Calculated properties

## Sr6LaMn(BO3)6 [P-1], temperature: 300, mass of: La, mass: 88.9
Boltzmann equation in r2SCAN+U, with La's mass set to 88.9 results
remark: without scattering by spins
r2SCAN+U Boltzmann-transport lattice thermal conductivity κ_lat at 300 K, averaged over x, y and z, with the mass of one element artificially changed: 1.32 W m-1 K-1
κL along the highest-κL direction with one element's mass modified (BTE, r²SCAN+U, 300 K): 1.40 W m-1 K-1
r2SCAN+U BTE phonon thermal conductivity κph in the direction of poorest heat conduction at 300 K, with one element's atomic mass changed: 1.20 W m-1 K-1
r²SCAN+U Boltzmann-transport phonon thermal conductivity anisotropy factor (maximum/minimum) at 300 K with one element's atomic mass altered: 1.16
average isotopically pure lattice thermal conductivity at 300 K (BTE, r2SCAN+U, atomic mass of one element modified): 1.33 W m-1 K-1
a-axis phonon thermal conductivity κph at T = 300 K (Boltzmann transport, r2SCAN with Hubbard U, one element's mass artificially changed): 1.35 W m-1 K-1

## LiNi2O4 [Imma], temperature: 300, mass of: Li, mass: 23.0
Boltzmann equation in r2SCAN+U, with Li's mass set to 23 results
remark: without scattering by spins
r2SCAN+U Boltzmann-transport lattice thermal conductivity κ_lat at 300 K, averaged over x, y and z, with the mass of one element artificially changed: 23.99 W m-1 K-1
κL along the highest-κL direction with one element's mass modified (BTE, r²SCAN+U, 300 K): 28.08 W m-1 K-1
r2SCAN+U BTE phonon thermal conductivity κph in the direction of poorest heat conduction at 300 K, with one element's atomic mass changed: 21.59 W m-1 K-1
r²SCAN+U Boltzmann-transport phonon thermal conductivity anisotropy factor (maximum/minimum) at 300 K with one element's atomic mass altered: 1.30
average isotopically pure lattice thermal conductivity at 300 K (BTE, r2SCAN+U, atomic mass of one element modified): 24.80 W m-1 K-1
a-axis phonon thermal conductivity κph at T = 300 K (Boltzmann transport, r2SCAN with Hubbard U, one element's mass artificially changed): 21.59 W m-1 K-1

## Na2Ni3O5 [P-1], temperature: 300, mass of: Na, mass: 7.0
Boltzmann equation in r2SCAN+U, with Na's mass set to 7 results
remark: without scattering by spins
r2SCAN+U Boltzmann-transport lattice thermal conductivity κ_lat at 300 K, averaged over x, y and z, with the mass of one element artificially changed: 9.64 W m-1 K-1
κL along the highest-κL direction with one element's mass modified (BTE, r²SCAN+U, 300 K): 12.31 W m-1 K-1
r2SCAN+U BTE phonon thermal conductivity κph in the direction of poorest heat conduction at 300 K, with one element's atomic mass changed: 7.15 W m-1 K-1
r²SCAN+U Boltzmann-transport phonon thermal conductivity anisotropy factor (maximum/minimum) at 300 K with one element's atomic mass altered: 1.72
average isotopically pure lattice thermal conductivity at 300 K (BTE, r2SCAN+U, atomic mass of one element modified): 9.78 W m-1 K-1
a-axis phonon thermal conductivity κph at T = 300 K (Boltzmann transport, r2SCAN with Hubbard U, one element's mass artificially changed): 11.70 W m-1 K-1

## Cu2CdO4 [I41/a], temperature: 300, mass of: Cd, mass: 40.0
Boltzmann equation in r2SCAN+U, with Cd's mass set to 40 results
r2SCAN+U Boltzmann-transport lattice thermal conductivity κ_lat at 300 K, averaged over x, y and z, with the mass of one element artificially changed: 11.88 W m-1 K-1
κL along the highest-κL direction with one element's mass modified (BTE, r²SCAN+U, 300 K): 14.22 W m-1 K-1
r2SCAN+U BTE phonon thermal conductivity κph in the direction of poorest heat conduction at 300 K, with one element's atomic mass changed: 10.71 W m-1 K-1
r²SCAN+U Boltzmann-transport phonon thermal conductivity anisotropy factor (maximum/minimum) at 300 K with one element's atomic mass altered: 1.33
average isotopically pure lattice thermal conductivity at 300 K (BTE, r2SCAN+U, atomic mass of one element modified): 11.98 W m-1 K-1
mean phonon Γ/ω at 300 K (r2SCAN+U BTE, atomic mass of one species altered): 1.32 %

## MgMo2O4 [Fd-3m], temperature: 300, mass of: Mg, mass: 200.0
Boltzmann equation in r2SCAN+U, with Mg's mass set to 200 results
remark: without scattering by spins
r2SCAN+U Boltzmann-transport lattice thermal conductivity κ_lat at 300 K, averaged over x, y and z, with the mass of one element artificially changed: 19.87 W m-1 K-1
κL along the highest-κL direction with one element's mass modified (BTE, r²SCAN+U, 300 K): 19.87 W m-1 K-1
r2SCAN+U BTE phonon thermal conductivity κph in the direction of poorest heat conduction at 300 K, with one element's atomic mass changed: 19.87 W m-1 K-1
r²SCAN+U Boltzmann-transport phonon thermal conductivity anisotropy factor (maximum/minimum) at 300 K with one element's atomic mass altered: 1.00
average isotopically pure lattice thermal conductivity at 300 K (BTE, r2SCAN+U, atomic mass of one element modified): 21.65 W m-1 K-1
a-axis phonon thermal conductivity κph at T = 300 K (Boltzmann transport, r2SCAN with Hubbard U, one element's mass artificially changed): 19.87 W m-1 K-1

## LiNi3AlO5 [C2/m], temperature: 300, mass of: Al, mass: 110.4
Boltzmann equation in r2SCAN+U, with Al's mass set to 110.4 results
remark: without scattering by spins
r2SCAN+U Boltzmann-transport lattice thermal conductivity κ_lat at 300 K, averaged over x, y and z, with the mass of one element artificially changed: 10.14 W m-1 K-1
κL along the highest-κL direction with one element's mass modified (BTE, r²SCAN+U, 300 K): 12.02 W m-1 K-1
r2SCAN+U BTE phonon thermal conductivity κph in the direction of poorest heat conduction at 300 K, with one element's atomic mass changed: 8.50 W m-1 K-1
r²SCAN+U Boltzmann-transport phonon thermal conductivity anisotropy factor (maximum/minimum) at 300 K with one element's atomic mass altered: 1.41
average isotopically pure lattice thermal conductivity at 300 K (BTE, r2SCAN+U, atomic mass of one element modified): 10.21 W m-1 K-1
a-axis phonon thermal conductivity κph at T = 300 K (Boltzmann transport, r2SCAN with Hubbard U, one element's mass artificially changed): 11.99 W m-1 K-1

## Mg4VO5 [C2/m], temperature: 300, mass of: V, mass: 24.3
Boltzmann equation in r2SCAN+U, with V's mass set to 24.3 results
remark: without scattering by spins
r2SCAN+U Boltzmann-transport lattice thermal conductivity κ_lat at 300 K, averaged over x, y and z, with the mass of one element artificially changed: 34.26 W m-1 K-1
κL along the highest-κL direction with one element's mass modified (BTE, r²SCAN+U, 300 K): 39.65 W m-1 K-1
r2SCAN+U BTE phonon thermal conductivity κph in the direction of poorest heat conduction at 300 K, with one element's atomic mass changed: 28.28 W m-1 K-1
r²SCAN+U Boltzmann-transport phonon thermal conductivity anisotropy factor (maximum/minimum) at 300 K with one element's atomic mass altered: 1.40
average isotopically pure lattice thermal conductivity at 300 K (BTE, r2SCAN+U, atomic mass of one element modified): 37.31 W m-1 K-1
a-axis phonon thermal conductivity κph at T = 300 K (Boltzmann transport, r2SCAN with Hubbard U, one element's mass artificially changed): 34.06 W m-1 K-1

## wolframite-type gallium tantalate [P2/c], temperature: 300, grain: 50, mass of: Ga, mass: 54.9
Boltzmann equation in r2SCAN+U, with Ga's mass set to 54.9 results
r2SCAN+U Boltzmann-transport lattice thermal conductivity κ_lat at 300 K, averaged over x, y and z, with the mass of one element artificially changed: 9.55 W m-1 K-1
κL along the highest-κL direction with one element's mass modified (BTE, r²SCAN+U, 300 K): 11.73 W m-1 K-1
r2SCAN+U BTE phonon thermal conductivity κph in the direction of poorest heat conduction at 300 K, with one element's atomic mass changed: 6.92 W m-1 K-1
r²SCAN+U Boltzmann-transport phonon thermal conductivity anisotropy factor (maximum/minimum) at 300 K with one element's atomic mass altered: 1.70
average isotopically pure lattice thermal conductivity at 300 K (BTE, r2SCAN+U, atomic mass of one element modified): 9.57 W m-1 K-1
mean phonon Γ/ω at 300 K (r2SCAN+U BTE, atomic mass of one species altered): 1.76 %